Simulation summary

RPBE//rev-vdW-DF2 run on HfNI₃ on the Hf/N-terminated (100) surface of HfN (remark: the same calculation in rev-vdW-DF2 missed its lab check) finished: formation energy (against Hf(s), HI(g), NH3(g) and H2(g)) = -6.55 eV
r²SCAN+rVV10//rev-vdW-DF2 run on AlH(CH₃)* on Al-terminated Al₃Ta(110) precovered with 17.2 Al*/nm², A = 1.4 nm² (remark: the same calculation in rev-vdW-DF2 missed its lab check on clean surfaces) finished: formation energy (against Al(s) and CH4(g)) = 0.24 eV, change in adsorption energy from the clean surface (positive if weaker) = 0.23 eV
HSE06 (relaxed in HSE06) run on O vacancy with one H inside, in amorphous SnZnO (cation ratio Sn:Zn = 1:2), site-averaged, EF at the CBM, relative to ½O₂ and ½H₂ (remark: a learned potential made the glass; not checked against measurements; some of its traps are shallow in r2SCAN, and may ionise in a larger cell) finished: formation energy (charge -1) = 4.14 eV
rev-vdW-DF2 run on adsorbed SiHCl₂ on CoSi(100) (mixed Co/Si termination, CH₂CHCH₂ precoverage 3.4 nm⁻²), A = 1.17 nm² (remark: this method missed its lab check on clean surfaces; the layer rearranges into a higher form than its reference, and a lower one may exist) finished: formation energy (against HCl(g), SiH4(g) and H2(g)) = -2.54 eV, change in adsorption energy from the clean surface (positive if weaker) = 0.57 eV
RPBE//rev-vdW-DF2 run on SiH3SiH2SiH2 adsorbed on Si-terminated tetragonal MoSi2(112) precovered with 4.0 N(CH3)2 per nm², 1.24 nm² cell (remark: the same calculation in rev-vdW-DF2 missed its lab check on clean surfaces) finished: formation energy (against SiH4(g) and H2(g)) = 0.87 eV, change in adsorption energy from the clean surface (positive if weaker) = 1.06 eV
optB88-vdW//rev-vdW-DF2 run on BOC(CH₃)(CHC(CH₃)(O)) adsorbate on Rh(100) (remark: the same calculation in rev-vdW-DF2 missed its lab check) finished: formation energy (against BH3(g), H2O(g), CH4(g) and H2(g)) = 1.26 eV
DFT (r2SCAN) run on H_i in the interface region of Al₂O₃ on In-terminated InP(001), 0.7 Å into the amorphous Al2O3 from interface 2, the lower cation-terminated (001) face of InP against Al2O3, bonded to 1 O at charge +1, bonded to 1 In at charge -1, Fermi level at the VBM of InP, against H2 molecules (remark: one site in one model; not checked against measurements) finished: formation energy (charge -1) = 1.59 eV
RPBE//rev-vdW-DF2 run on Ir(CH₂CCH₂) adsorbed on an IrSi(011) slab (axes b < a < c), Si-terminated and precovered with 16.5 Si per nm², A = 1.57 nm² (remark: the same calculation in rev-vdW-DF2 missed its lab check on clean surfaces; the surface itself rearranges) finished: formation energy (against Ir(s), CH4(g) and H2(g)) = 3.07 eV, change in adsorption energy from the clean surface (positive if weaker) = -1.29 eV